Computed values

formula; symmetry; theory; result
KFe(HSO4)(SO4)·2H2O; No. 1; r2SCAN+U; local magnetic moment on Fe 3.50 Bohr magnetons
Fr3PuF7; No. 8; r²SCAN; local magnetic moment on Pu 3.52 Bohr magnetons
PuRuB2; No. 62; r²SCAN; "local magnetic moment on Pu 4.20 Bohr magnetons; local magnetic moment on Ru -0.25 Bohr magnetons; local magnetic moment on B -0.04 Bohr magnetons"
SrPdNpSe3; P21/m; r2SCAN+rVV10; "local magnetic moment on Pd -0.07 Bohr magnetons; local magnetic moment on Np 3.43 Bohr magnetons"
Li3MnNp3Se8; No. 166; r²SCAN; "local magnetic moment on Mn 4.15 Bohr magnetons; local magnetic moment on Np 3.50 Bohr magnetons"
Co3NiAs4; No. 6; r²SCAN; local magnetic moment on Ni 0.10 Bohr magnetons
Co2MnS4; P4122; r²SCAN; local magnetic moment on Mn 3.43 Bohr magnetons
Y6IrCl10; No. 2; r2SCAN+rVV10; local magnetic moment on Ir -0.04 Bohr magnetons